DFT results

Task: estimate the r²SCAN ΔSCF on r²SCAN+rVV10 geometries result for a surface Ti atom (bonded to H and 7 Si, and to C and Al of the adsorbate; 0.1 Å above the adsorbate-free surface's top heavy atom) beside intact adsorbed AlMe2Cl on pristine C54 TiSi₂(001) (adsorbed at an areal density of 0.64/nm²) (remark: its lab check passed, but had no case like this; the thin slab distorts; the surface is metastable, as it has a lower form; its calibration, in a metal, may not carry over; at best metastable, as a reacted form is lower).
Answer: E_B(Ti 2p3/2) (E_F = 0, calibrated to one experimental line) 454.07 eV

Q: What does r²SCAN molecular dynamics give for the recoil ejection of Br from the surface of initially bare Cu(111), then modified (added Br: 6.1 per nm²) (kick along the outward normal to the Br atom, which has 3 Br-Cu bonds to the surface and is outermost, 0.66 nm² cell at 0 K, one trajectory after a recoil of 3.639 eV)?
A: The height gained by the bromine atom after 17.52 fs is 0.50 Å, the height gained by the bromine atom after 38.69 fs is 1.04 Å, the height gained by the bromine atom after 64.34 fs is 1.57 Å, the height gained by the bromine atom after 90.43 fs is 2.01 Å and the height gained by the bromine atom after 126.15 fs is 2.51 Å.

Task: estimate the r2SCAN meta-GGA result for Ti at the coincidence boundary between Cu (111) and 3C-SiC (1̄1̄1̄) terminated by C (lowest-energy site, one solute atom per 0.72 nm², 13:9 surface unit cell match, twist angle 13.9°, SiC strain -1.4% and -1.4%) (remark: an idealized interface, with no sites tried inside the SiC).
Answer: d_min(Ti-C) at the Ti solute 2.10 Å, d_min(Ti-Cu) at the Ti solute 2.55 Å, d_min(Ti-Si) at the Ti solute 2.62 Å, Bader charge on the Ti solute atom 1.63 e and Voronoi volume of the Ti solute 11.4 Å3

Task: estimate the GGA-PBEsol result for ytterbium-doped wurtzite AlN (25% of cation sites) (stress-free, one Al₃₆Yb₁₂N₄₈ SQS, most favourable unconstrained ferroelectric reversal path identified in a cell of 48 f.u.) (remark: not checked against measurements).
Answer: ferroelectric switching barrier 67.7 meV per formula unit

Q: What does r²SCAN ΔSCF give for a Zn atom (neighbours O at 1.98, 2.05, 2.08 and 2.09 Å; H at 1.75 Å; nearest metal Ga at 3.03 Å; 1.75 Å from the defect) at interstitial H (charge -1; as H on metal; nearest metals Zn at 1.8 Å, In at 1.9 Å, Ga at 2.6 Å, Zn at 2.7 Å and Ga at 3.4 Å) in low-density non-crystalline InGaZnO₄ (mass density 5.53 g/cm³) (remark: not checked against measurements; a learned potential made the glass; usually not the lowest form at this charge; without the cell's charged background, about 0.2 eV higher per unit of positive charge)?
A: The XPS chemical shift ΔE_b of the Zn 2p level relative to its mean in the defect-free film is 0.12 eV.

Task: estimate the B2GP-PLYP-D3(BJ)//ωB97X-D3(BJ) result for the gas-phase dissociation AlMeEt → AlEt + CH3 (remark: not checked against measurements).
Answer: bond cleavage energy at 0 K 1.89 eV

Q: What does scalar-relativistic r²SCAN give for the Ge–Xe pair (neutral atoms, isolated) (most stable electronic state found within the spin-unrestricted approach)?
A: The difference between the numbers of majority- and minority-spin electrons at 2.6 Å is 2, the difference between the numbers of majority- and minority-spin electrons at 2.8 Å is 2 and the difference between the numbers of majority- and minority-spin electrons at 3 Å is 2.

Task: estimate the TASK result for Ag2 Al1 Sc1 (space group Fm3̄m, cubic) (remark: not checked against measurements).
Answer: ρ₀λ product (constant mean free path approximation) 14.0 ×10⁻¹⁶ Ω m²

Task: estimate the r2SCAN meta-GGA result for an interstitial Ru atom (Ruᵢ) in LiNbO3-type LiTaO₃ (remark: the spin is unsure; a lower state may be missing).
Answer: number of unpaired electrons in the 0 charge state 0.0, Ru site-projected magnetic moment inside the PAW augmentation sphere, defect charge +6 1.44 Bohr magnetons, Ru site-projected magnetic moment inside the PAW augmentation sphere, defect charge +5 2.00 Bohr magnetons, Ru site-projected magnetic moment inside the PAW augmentation sphere, defect charge +4 1.52 Bohr magnetons and Ru site-projected magnetic moment inside the PAW augmentation sphere, defect charge +3 0.82 Bohr magnetons

Task: estimate the PBE0-D3(BJ)//ωB97X-D3(BJ) result for the splitting of a free LuOCl molecule into neutral LuO and Cl fragments (remark: not checked against measurements).
Answer: bond cleavage energy at 0 K 4.36 eV

Q: What does HSE06 hybrid DFT give for an Al atom occupying a Dy lattice site (Al_Dy) in bixbyite Dy₂O₃ (lattice site of multiplicity 8 and Wyckoff letter a, bonded to 6 O, bond lengths averaging 2.28 Å) (remark: a further charge may be stable)?
A: The lowest stable charge state q is 0.00 e.

Q: What does r²SCAN+rVV10 give for the reaction [C8H17O3P]H* + MoCl5 → [C8H17O3P]MoCl4* + HCl at a full inhibitor layer of octylphosphonic acid (bound by OctPO3H2 + NH2* → PC8H18O3* + NH3; 4.3 per nm²), less one molecule per cell, on amorphous Si₃N₄, surface groups: 4.3 NH₂/nm² + 4.3 NH/nm² (1.16 nm² supercell) (remark: not checked against measurements; a chelated product may be lower; its edge-sharing tetrahedra may be unusually reactive; one patch of a glass that a learned potential made; the reference layer relaxed to a lower form; the separated products may be too high; the slab has a lower form)?
A: The overall reaction energy, separated reactants to separated products is 0.67 eV.

Q: What does ωB97M-V//ωB97X-D3(BJ) give for gaseous FeBr(CO)2 (name: bromodicarbonyliron) (remark: not checked against measurements; spin-contaminated)?
A: The anion vertical detachment energy is 2.43 eV.

Task: estimate the PBEsol ΔSCF on r²SCAN+rVV10 geometries result for a Sn atom (in C4H12N2Sn, which has no bond to the surface; bonded to 2 N) of reacted Sn(NMe2)4 (split into C4H12N2Sn (with no bond to the surface), C2H6N (on Si) and C3H9N (with CH3 from the slab, with no bond to the surface)) on (101)-oriented α-cristobalite SiO₂ with surface concentrations of 2.4 × 10¹⁴ OSi(CH3)3/cm² and 2.4 × 10¹⁴ OH/cm² (adsorbed at an areal density of 0.61/nm²) (remark: not checked against measurements; one of several forms of this termination; other products may be lower).
Answer: core-level Sn 3d5/2 binding-energy shift (relative to Sn bonded to 4 N in gaseous Sn(NMe2)4) -1.51 eV

Task: estimate the ωB97M-V//ωB97X-D3(BJ) result for the gas-phase conversion of Ga(CH₃)₃ to Ga(SiH₃)(CH₃)₂ via silylation by SiH₄ with release of CH₄.
Answer: Eckart tunneling coefficient of the highest-lying transition state at 100 °C 5, Eckart tunneling coefficient of the highest-lying transition state at 200 °C 2.4, Eckart tunneling coefficient of the highest-lying transition state at 300 °C 1.8 and Eckart tunneling coefficient of the highest-lying transition state at 400 °C 1.5

Task: estimate the scalar-relativistic r²SCAN result for the Fe–As pair (neutral atoms, isolated) (most stable electronic state found within the spin-unrestricted approach).
Answer: total spin squared ⟨S²⟩ at an interatomic distance of 0.25 Å 0.76, total spin squared ⟨S²⟩ at an interatomic distance of 0.3 Å 3.75, total spin squared ⟨S²⟩ at an interatomic distance of 0.35 Å 0.75, total spin squared ⟨S²⟩ at an interatomic distance of 0.4 Å 0.76, total spin squared ⟨S²⟩ at an interatomic distance of 0.45 Å 0.76 and total spin squared ⟨S²⟩ at an interatomic distance of 0.5 Å 0.76